Computed values

## ZnInGaO4 (R3m), interstitial Fe, ordered model, charge +3, 5 unpaired electrons, no free-carrier scattering, averaged over directions
PBEsol (partly with r2SCAN force constants) + T-matrix and Boltzmann transport results
remark: the same calculation in r2SCAN missed its lab check on dopants that give free carriers; the defect's scattering is probably a little low; leaves out scattering by the defect's spin or reorientation; the real, disordered material conducts heat much less well
defect density threshold for 10% suppression of κ_ph at T = 300 K: 1.2e+19 cm⁻³
defect density threshold for 50% suppression of κ_ph at T = 300 K: 2.6e+20 cm⁻³

## zinc-blende indium monoarsenide (No. 216), zirconium-on-indium substitution (ZrIn), q = +1, no scattering by free electrons or holes
PBEsol (partly with r2SCAN force constants) + T-matrix and Boltzmann transport results
remark: the same calculation in r2SCAN missed its lab check on dopants that give free carriers; the defect's scattering is probably a little low; the host's gap nearly or wholly closes in this functional
defect density threshold for 10% suppression of κ_ph at T = 300 K: 1e+19 cm⁻³
defect density threshold for 50% suppression of κ_ph at T = 300 K: 1.7e+20 cm⁻³

## 3C-carborundum (No. 216), potassium-on-silicon substitution (KSi), +1 charge state with 2 unpaired e⁻, excluding scattering by free carriers
HSE06 (partly with r2SCAN force constants) + T-matrix and Boltzmann transport results
remark: the same calculation in r2SCAN missed its lab check on dopants that give free carriers; the defect's scattering is probably a little low; leaves out scattering by the defect's spin or reorientation; may not be converged in the phonon mesh
defect density threshold for 10% suppression of κ_ph at T = 300 K: 1.9e+18 cm⁻³
defect density threshold for 50% suppression of κ_ph at T = 300 K: 4.9e+19 cm⁻³

## diamond (carbon), sodium on a lattice site (NaC), uncharged, 3 unpaired e⁻
r2SCAN + T-matrix and Boltzmann transport results
remark: this method missed its lab check; leaves out scattering by the defect's spin or reorientation; rough, as a distortion around the defect is nearly unstable
defect density threshold for 10% suppression of κ_ph at T = 300 K: 1.1e+18 cm⁻³
defect density threshold for 50% suppression of κ_ph at T = 300 K: 2.1e+19 cm⁻³

## α-Al2O3 (R-3c), Nb on Al's site, charge -1, 3 unpaired electrons, no free-carrier scattering, averaged over directions
HSE06 (partly with r2SCAN force constants) + T-matrix and Boltzmann transport results
remark: the same calculation in r2SCAN missed its lab check on dopants that give free carriers; the defect's scattering is probably a little low; leaves out scattering by the defect's spin or reorientation
defect density threshold for 10% suppression of κ_ph at T = 300 K: 2.3e+19 cm⁻³
defect density threshold for 50% suppression of κ_ph at T = 300 K: 4e+20 cm⁻³

## zinc-blende GaAs (F-43m), P on Ga's site, charge +2, no free-carrier scattering
HSE06 (partly with r2SCAN force constants) + T-matrix and Boltzmann transport results
remark: the same calculation in r2SCAN missed its lab check on dopants that give free carriers; the defect's scattering is probably a little low
defect density threshold for 10% suppression of κ_ph at T = 300 K: 2.7e+19 cm⁻³
defect density threshold for 50% suppression of κ_ph at T = 300 K: 5.4e+20 cm⁻³

## β-gallium sesquioxide (No. 12), iron in an interstitial position (Fe(i)), charge state +1, 3 unpaired electrons, free-carrier scattering neglected, directionally averaged
HSE06 (partly with r2SCAN force constants) + T-matrix and Boltzmann transport results
remark: the same calculation in r2SCAN missed its lab check on dopants that give free carriers; the defect's scattering is probably a little low; leaves out scattering by the defect's spin or reorientation; rough, as an atom is too loosely held to be harmonic
defect density threshold for 10% suppression of κ_ph at T = 300 K: 2.7e+19 cm⁻³
defect density threshold for 50% suppression of κ_ph at T = 300 K: 5.2e+20 cm⁻³

## B1 magnesium monoxide, boron-on-magnesium substitution (BMg), +1 charge state, B displaced from the lattice site on relaxation, without phonon–carrier scattering
HSE06 (partly with r2SCAN force constants) + T-matrix and Boltzmann transport results
remark: the same calculation in r2SCAN missed its lab check on dopants that give free carriers; the defect's scattering is probably a little low
defect density threshold for 10% suppression of κ_ph at T = 300 K: 2.9e+19 cm⁻³
defect density threshold for 50% suppression of κ_ph at T = 300 K: 4.6e+20 cm⁻³

## rutile SnO2 (P42/mnm), F on O's site, charge +1, no free-carrier scattering, averaged over directions
r2SCAN + T-matrix and Boltzmann transport results
remark: this method missed its lab check on dopants that give free carriers; the defect's scattering is probably a little low
defect density threshold for 10% suppression of κ_ph at T = 300 K: 1.2e+20 cm⁻³

## zinc-blende GeSi (No. 216), hafnium-on-silicon substitution (HfSi), ordered structure, neutral charge state
HSE06 (partly with r2SCAN force constants) + T-matrix and Boltzmann transport results
remark: the same calculation in r2SCAN missed its lab check; from a small supercell, whose images affect the defect strongly; the real, disordered material conducts heat much less well
defect density threshold for 10% suppression of κ_ph at T = 300 K: 5.3e+17 cm⁻³
defect density threshold for 50% suppression of κ_ph at T = 300 K: 1.4e+19 cm⁻³

## wurtzite aluminium nitride (No. 186), arsenic-on-nitrogen substitution (AsN), uncharged defects, mean over crystal directions
r2SCAN + T-matrix and Boltzmann transport results
remark: this method missed its lab check
defect density threshold for 10% suppression of κ_ph at T = 300 K: 2.8e+18 cm⁻³
defect density threshold for 50% suppression of κ_ph at T = 300 K: 5.3e+19 cm⁻³

## zinc-blende aluminium arsenide (No. 216), hydrogen-on-arsenic substitution (HAs), neutral, H relaxed off-center, resembling a vacancy-interstitial pair
r2SCAN + T-matrix and Boltzmann transport results
remark: this method missed its lab check
defect density threshold for 10% suppression of κ_ph at T = 300 K: 1.9e+18 cm⁻³
defect density threshold for 50% suppression of κ_ph at T = 300 K: 2.5e+19 cm⁻³